| compound | space group | case | functional | remark | result |
|---|---|---|---|---|---|
| reaction Mo(PhMe)2* → Mo(cyclo[C(CH2)CHCHCHCHCH])(PhMe)* + H* on Mo(110) precovered with 9.1 O per nm² | - | supercell area of 1.75 nm² | RPBE//rev-vdW-DF2 | the barrier may be too high, as the path starts above the reactants' lowest state; the layer rearranges into a higher form than its reference, and a lower one may exist; it binds differently on the clean surface; the clean surface's cell may differ in width | change in transition-state energy from the clean surface, with both energies relative to the gas 1.55 eV |
| gaseous BeCl2 | - | name: beryllium dichloride | binary-encounter-Bethe (BEB) theory on G0W0 levels//ωB97X-D3(BJ) | not checked against measurements | position of the maximum in the electron ionisation cross-section 68 eV |
| substitutional Fe on an Ga site near the amorphous Al2O3/amorphous InGa3Zn2O8 interface | - | 0.4 Å from interface 1 in a-InGa3Zn2O8, coordinated by 4 O | HSE | one site in one model; this method missed its lab check | isotropic part of the 57Fe hyperfine tensor at the atom with the largest spin, charge state 0 -17.7 MHz |
| shorted MIM capacitor with a wurtzite AlN(0001) dielectric and Pt(111) electrodes | - | 8 cation planes thick, fcc Pt strained to fit the film, abrupt single-domain model, with 1/3 H added for each outermost cation at its top interface, polarized toward the top interface | LDA on r2SCAN+rVV10 geometries | not checked against measurements; an electrode reconstructed; an electrode reconstructed in the reference capacitor | Φn(top interface) − Φn(stoichiometric top interface) -0.09 eV |
| baddeleyite (ZrO2) | - | substitutional Co impurity at the Zr site, charge +2, spin 5/2, about C1 symmetry, nucleus: Co with 6 O at 1.73 to 2.18 Å, part of the defect and with the most spin | DD-PBE0 on HSE06 geometries | not checked against measurements; a lower, rearranged state exists; the ground state is unsure | CQ(⁵⁹Co) 145 MHz |
| adsorbed CHC(O)CCHCHC on Pt(111) | - | - | optB88-vdW//rev-vdW-DF2 | the same calculation in rev-vdW-DF2 missed its lab check | formation energy taking CH4(g), H2O(g) and H2(g) as reference states 7.30 eV |
| Br-terminated Si(100)-(2×1) (one Br per dimer atom) | - | recoil ejection of SiBr from the surface, whole SiBr group kicked along the outward surface normal, 3 Si–Si bonds to the surface, group's Si atom 2.10 Å below the topmost atom, 1.18 nm² cell, 0 K | r2SCAN molecular dynamics | this method missed its lab check on differences between elements' cohesive energies; a weaker kick already tears the group apart; the threshold for a recoil of one of its atoms alone could be quite different | recoil energy at the ejection threshold 16.9 eV; ratio of threshold recoil energy to frozen-atom removal energy 2.75 |
| hydroxylated α-cristobalite SiO2(101) (single silanols, 4.9 OH/nm²) | - | band of the bend of OH bonded to Si (mixed with the Si-O stretch of OH bonded to Si; motion of the slab's own bonds; one mode per cell) at the reacting site before the step O-H* + InMe3 → O-InMe2* + CH4, 1.6 nm² surface cell | GGA-PBEsol | not checked against measurements | IR intensity per cell from the dynamic dipole normal to the surface 11 km/mol |
| clean m-HfO2(-111) | - | C atom (bonded to 3 H and C; one of 6 alike) of intact adsorbed SiH2(NHtBu)2, adsorbate coverage of 0.76 per nm² | PBEsol ΔSCF on r2SCAN+rVV10 geometries | not checked against measurements; at best metastable, as a reacted form is lower | core-level C 1s binding-energy shift (relative to C bonded to 3 H and C in gaseous SiH2(NHtBu)2) -0.24 eV |
| Ti-alloyed polar Pca2₁ Hf0.5Zr0.5O2 with Ti on 12.5% of cation sites | - | ε = 0% (biaxial), (001) film, Hf14Zr14Ti4O64 SQS supercell, uniform P reversal, oxygen moving across the cation planes via a Pbcm structure | r2SCAN+rVV10 | not checked against measurements | ΔEsw (switching barrier) 122.4 meV per formula unit; E_reversed − E_initial (dopants fixed in place) 1.0 meV per formula unit; switched charge density along c divided by two (Ps) 70.0 μC/cm² |
| C2H2 adsorbed on CoSi2(110) exposing both Co and Si atoms | - | - | optB88-vdW//rev-vdW-DF2 | the same calculation in rev-vdW-DF2 missed its lab check on binding energies | free energy of adsorption with harmonic vibrational contributions at 200 °C and 10 Pa -1.25 eV; free energy of adsorption with harmonic vibrational contributions at 300 °C and 10 Pa -0.98 eV; free energy of adsorption with harmonic vibrational contributions at 400 °C and 10 Pa -0.72 eV |
| amorphous Ga-Zn-O with Ga:Zn = 1:5 | - | O atom (bonded to 1 Ga and 3 Zn; to 3 Zn without the defect; 2.57 Å from the defect) at an O vacancy with one H 2.8 Å away (charge -1; as H on metal; the missing O was bonded to 1 Ga and 2 Zn; the metals nearest to the vacant site are Zn at 1.5 Å, Ga at 1.6 Å, Zn at 1.9 Å, Zn at 3.2 Å and Zn at 3.5 Å) | HSE06 on r2SCAN geometries | such values missed their lab check; a learned potential made the glass; metals trap two of the electrons, and in HSE06 such forms are almost never as stable as charge +1; the sign means little, as η is near 1 | C_Q(¹⁷O) 2.46 MHz |
| precursor complex of the gas-phase O-atom transfer Pt(CH3)2(CO) + N2O → PtO(CH3)2(CO) + N2 | - | S = 0 | PBE0-D3(BJ)//ωB97X-D3(BJ) | not checked against measurements | enthalpy at 298 K with respect to the infinitely separated reactants -23.8 kJ mol⁻¹ |
| single adsorbed platinum atom on (100)-oriented copper strained 3% in biaxial tension | - | - | transition-state theory on RPBE with r2SCAN+rVV10's prefactor | not checked against measurements | surface-diffusion hop rate per path, lowest-barrier direction, 25 °C 6.9e-05 s⁻¹; surface-diffusion hop rate per path, lowest-barrier direction, 100 °C 0.15 s⁻¹; surface-diffusion hop rate per path, lowest-barrier direction, 250 °C 930 s⁻¹; surface-diffusion hop rate per path, lowest-barrier direction, 400 °C 120000 s⁻¹ |
| Ta4N5 | I4/m | Pt on N's site, the lowest of the inequivalent sites | PBEsol on r2SCAN geometries | not checked against measurements | solution energy of Pt relative to bulk Pt and N2 3.90 eV |
| clean Ge(100)-p(2×2) with buckled dimers | - | C atom (bonded to H, C and S, and to Ge of the surface; one of 2 alike) of intact adsorbed thiophene, adsorbate coverage of 0.78 per nm² | r2SCAN+rVV10 | - | d_C-H 1.09 Å; r(C-C) 1.48 Å; d_C-S 1.82 Å; length of the C-Ge bond to the substrate 2.06 Å; vertical distance above the highest heavy atom of the adsorbate-free surface 1.6 Å |